[G0W0 from r2SCAN + r2SCAN+rVV10 relaxation energies] cristobalite-like germanium diselenide in I-42d, Pt at an interstitial site (remark: a lower state may be missing; spin-orbit coupling matters here, and is left out; less sure for a partly filled d or f shell; not converged with the cell's size; not checked against measurements): transition level ε(2+/+) measured from the VBM = 0.39 eV, transition level ε(+/0) measured from the VBM = 0.66 eV
[dielectric-dependent range-separated hybrid r2SCAN] In adatom defect on a suspended 1T-ZrS2 monolayer (remark: the defect holds the carrier little better than the perfect sheet does; such values missed their lab check): transition level ε(2+/+) measured from the VBM = 0.20 eV, transition level ε(2+/+) measured down from the CBM = 2.66 eV, vacuum-referenced (+2/+1) charge transition level = -7.31 eV
[DFT (r2SCAN)] silicon-I, Pt–Se complex (Pt_Si–Se_Si), in its lowest form at each charge (remark: the spin is unsure): transition level ε(+/0) measured from the VBM = 0.53 eV, ∂(ε(+1/0) − E_VBM)/∂P = -3 meV/GPa, pressure coefficient of EC − ε(+1/0) = -14 meV/GPa
[r2SCAN+rVV10 on r2SCAN geometries] Bi_i in amorphous La2O3, mean over cells' lowest sites (remark: not checked against measurements; a learned potential made the glass): transition level ε(3+/+) measured from the VBM = 1.64 eV, transition level ε(+/-) measured from the VBM = 2.21 eV
[hybrid DFT (HSE06)] ordered inverse spinel zinc orthostannate in P4122, Pd incorporated on the Sn sublattice (remark: less sure for a partly filled d or f shell; a charge may not be stable; the carriers may be the host's own; the host's gap may be too narrow): transition level ε(2+/+) measured from the VBM = 0.19 eV, transition level ε(2+/+) measured down from the CBM = 3.12 eV
[hybrid DFT (HSE06)] B1 magnesium oxide, N–Sc complex (N_O–Sc_Mg), in its lowest form at each charge (remark: not checked against measurements): transition level ε(+/0) measured from the VBM = 1.51 eV, ∂(ε(+1/0) − E_VBM)/∂P = -4 meV/GPa, pressure coefficient of EC − ε(+1/0) = 68 meV/GPa
[r2SCAN with HSE06 band edges + a polaron self-interaction correction] ordered ZnSe0.25S0.75 in P-43m, Na incorporated on the Zn sublattice, an ordered alloy (remark: may be too deep; the host's gap may be too narrow; this method missed its lab check): transition level ε(0/-) measured from the VBM = 0.52 eV, transition level ε(0/-) measured down from the CBM = 2.51 eV
[HISS] ordered Hf0.5Zr0.5O2 in Pc, Ga–vacancy complex (Ga_Hf–v_O), on the O site with 2 Hf + 1 Zr neighbours at a mean 2.11 Å, net spin 0 μB at charge -1 and 1 μB at charge -2 (remark: this method missed its lab check): transition level ε(-/2-) measured from the VBM = 5.84 eV, transition level ε(-/2-) measured down from the CBM = 0.66 eV
[DFT (r2SCAN)] m-zirconia, N at an interstitial site, net spin 1 μB at charge 0 and 0 μB at charge -1, in a metastable form at charge 0 (remark: one charge is never the lowest (negative U); this method missed its lab check): transition level ε(0/-) measured from the VBM = 1.78 eV, transition level ε(0/-) measured down from the CBM = 2.38 eV
[DFT (r2SCAN)] alpha-Al2O3 in R-3c, Ca on Al's site next to interstitial H, in its lowest form at each charge (remark: one charge would lose its carrier to a band; not checked against measurements): transition level ε(2+/+) measured from the VBM = -0.29 eV, ∂(ε(+2/+1) − E_VBM)/∂P = -15 meV/GPa, pressure coefficient of EC − ε(+2/+1) = 65 meV/GPa
[DD-r2SCAN] tetragonal SrTiO3 in I4/mcm, vacancy of Ti, net spin 0 μB at charge 0 and 1 μB at charge -1, in a metastable form at charge 0 (remark: a lower electronic state was found; one charge is never the lowest (negative U); one charge would lose its carrier to a band; depends on the cell's size; the host itself traps this carrier about as well; may include a distortion of the host itself): transition level ε(0/-) measured from the VBM = -0.06 eV, transition level ε(0/-) measured down from the CBM = 3.81 eV
[hybrid DFT (HSE06)] wurtzite zinc oxide in P63mc, Se incorporated on the O sublattice, in its lowest form at each charge (remark: one charge is only metastable; not checked against measurements): transition level ε(+/0) measured from the VBM = 0.32 eV, ∂(ε(+1/0) − E_VBM)/∂P = -9 meV/GPa, pressure coefficient of EC − ε(+1/0) = 25 meV/GPa
[DD-RSH-CAM] Si2CN4 (silicon carbodiimide nitride) in Aea2, Mo incorporated on the Si sublattice (remark: less sure for a partly filled d or f shell; the carriers may be the host's own; a charge may not be stable): transition level ε(-/2-) measured from the VBM = 6.11 eV, transition level ε(-/2-) measured down from the CBM = 1.35 eV, transition level ε(2-/4-) measured from the VBM = 7.14 eV, transition level ε(2-/4-) measured down from the CBM = 0.31 eV
[HISS] monoclinic hafnium oxide in P21/c, Sr–vacancy complex (Sr_Hf–v_O), on the O site with 3 Hf neighbours at a mean 2.08 Å, net spin 1 μB at charge -1 and 0 μB at charge -2 (remark: this method missed its lab check): transition level ε(-/2-) measured from the VBM = 5.62 eV, transition level ε(-/2-) measured down from the CBM = 0.95 eV
[DFT (r2SCAN)] bixbyite indium oxide in Ia-3, Te incorporated on the O sublattice, net spin 1 μB at charge +3 and 0 μB at charge +2, in a metastable form at charge +3 (remark: it has rearranged away from the named sites; one charge is never the lowest (negative U); this method missed its lab check): transition level ε(3+/2+) measured from the VBM = 0.19 eV, transition level ε(3+/2+) measured down from the CBM = 1.48 eV
[G0W0 from r2SCAN + r2SCAN relaxation energies] zinc-blende aluminum phosphide in F-43m, Pt at an interstitial site (remark: a lower state may be missing; spin-orbit coupling matters here, and is left out; less sure for a partly filled d or f shell; a charge may not be stable; not converged with the cell's size; not checked against measurements): transition level ε(2+/+) measured from the VBM = 0.26 eV
[hybrid DFT (HSE06)] galena (PbS) in Fm-3m, Pt on Pb's site (remark: spin-orbit coupling matters here, and is left out; less sure for a partly filled d or f shell; a charge may not be stable; this method missed its lab check): transition level ε(2+/0) measured from the VBM = 0.05 eV, transition level ε(2+/0) measured down from the CBM = 0.75 eV
[DD-RSH-CAM] zinc-blende ZnSe in F-43m, Ge incorporated on the Se sublattice: transition level ε(4+/2+) measured from the VBM = 0.45 eV, transition level ε(4+/2+) measured down from the CBM = 2.63 eV
[r2SCAN+rVV10 with HSE06 band edges] monoclinic arsenic triselenide, Ni incorporated on the As sublattice, on the 4e site with 3 Se neighbours at a mean 2.42 Å (remark: less sure for a partly filled d or f shell; a charge may not be stable; this method missed its lab check): transition level ε(-/3-) measured from the VBM = 1.90 eV, transition level ε(-/3-) measured down from the CBM = 0.10 eV
[DFT (r2SCAN)] diamond (carbon), substitutional Ti atom, net spin 0 μB at charge 0 and 1 μB at charge -1 (remark: this method missed its lab check): transition level ε(0/-) measured from the VBM = 3.69 eV, transition level ε(0/-) measured down from the CBM = 0.67 eV
[r2SCAN with HSE06 band edges + a polaron self-interaction correction] ScAl7N8 in Cm, Se on N's site, an ordered alloy, on the 2a site with 4 Al neighbours at a mean 1.94 Å (remark: the host's gap may be too narrow; this method missed its lab check): transition level ε(+/0) measured from the VBM = 4.90 eV, transition level ε(+/0) measured down from the CBM = 0.45 eV
[HISS] 4H-silicon carbide in P63mc, F–F complex (F_C–F_i), on the quasi-cubic site of C, net spin 1 μB at charge +1 and 0 μB at charge 0 (remark: this method missed its lab check): transition level ε(+/0) measured from the VBM = 3.25 eV, transition level ε(+/0) measured down from the CBM = 0.43 eV
[DFT (r2SCAN)] rutile germanium dioxide in P42/mnm, Tc incorporated on the Ge sublattice, in its lowest form at each charge (remark: not checked against measurements): transition level ε(+/0) measured from the VBM = 0.76 eV, ∂(ε(+1/0) − E_VBM)/∂P = 7 meV/GPa, pressure coefficient of EC − ε(+1/0) = 44 meV/GPa
[DD-r2SCAN] cubic boron arsenide, Sb incorporated on the B sublattice, net spin 0 μB at charge +2 and 1 μB at charge +1: transition level ε(2+/+) measured from the VBM = 0.99 eV, transition level ε(2+/+) measured down from the CBM = 0.89 eV
[DD-RSH-CAM] rhombohedral Bi2Se3 in R-3m, interstitial F (remark: a lower state may be missing; spin-orbit coupling matters here, and is left out; this method missed its lab check): transition level ε(+/-) measured from the VBM = 0.28 eV, transition level ε(+/-) measured down from the CBM = 0.47 eV
[DD-r2SCAN] hexagonal lanthanum oxide, Fe incorporated on the La sublattice, net spin 6 μB at charge +1 and 5 μB at charge 0 (remark: the host itself traps this carrier about as well): transition level ε(+/0) measured from the VBM = 1.23 eV, transition level ε(+/0) measured down from the CBM = 4.80 eV
[rev-vdW-DF2] neighbouring Zr_Mo + O_S defect pair in a free-standing 2H-MoS2 monolayer (remark: such values missed their lab check): transition level ε(0/-) measured from the VBM = 0.76 eV, transition level ε(0/-) measured down from the CBM = 0.96 eV, vacuum-referenced (0/-1) charge transition level = -5.40 eV, transition level ε(-/2-) measured from the VBM = 1.73 eV, transition level ε(-/2-) measured down from the CBM = -0.01 eV, vacuum-referenced (-1/-2) charge transition level = -4.43 eV
[hybrid DFT (HSE06)] α-quartz SiO2 in P3221, F on O's site next to a vacancy of O, net spin 0 μB at charge +3 and 1 μB at charge +2, in a metastable form at charge +3 (remark: one charge is never the lowest (negative U); the pair isn't bound at some charges; an unsure charge correction): transition level ε(3+/2+) measured from the VBM = 1.01 eV, transition level ε(3+/2+) measured down from the CBM = 6.82 eV
[hybrid DFT (HSE06)] diamond-cubic Ge in Fd-3m, Ni on Ge's site, in its lowest form at each charge (remark: the spin is unsure): transition level ε(0/-) measured from the VBM = 0.14 eV, ∂(ε(0/-1) − E_VBM)/∂P = 2 meV/GPa, pressure coefficient of EC − ε(0/-1) = 49 meV/GPa [experiment: Ge (Fd-3m): defect level above the valence band 0.223 eV (for Ni, single acceptor, substitutional, 0/-, DLTS)]
[dielectric-dependent range-separated hybrid r2SCAN] Cl-for-Se substitution in a freestanding monolayer of InSe (remark: such values missed their lab check): transition level ε(+/-) measured from the VBM = 2.37 eV, transition level ε(+/-) measured down from the CBM = 0.81 eV, vacuum-referenced (+1/-1) charge transition level = -4.58 eV
[DFT (r2SCAN)] interstitial O in a-InGaZnO4 cooled at a rate of 270 K ps⁻¹, at a site where it rests at charge 0 as a peroxide ion, with O bonded to Ga at 2.05 Å, and O bonded to Zn at 1.98 Å, In at 2.28 Å, In at 2.29 Å (remark: a learned potential made the glass; not checked against measurements, and a related check on crystals missed; a single hole may be bound too weakly; one site in one model; includes a lasting rearrangement of the glass; a lower form of another sort isn't counted): transition level ε(-/2-) measured from the VBM = 0.22 eV
[r2SCAN+rVV10 + SOC] Cl on N's site beside Cl on N's site in free-standing monolayer h-BN (remark: the same atoms are lower as another defect; an unsure charge correction; such values missed their lab check): transition level ε(2+/+) measured from the VBM = -0.92 eV, vacuum-referenced (+2/+1) charge transition level = -6.96 eV, transition level ε(-/2-) measured from the VBM = 5.84 eV, vacuum-referenced (-1/-2) charge transition level = -0.20 eV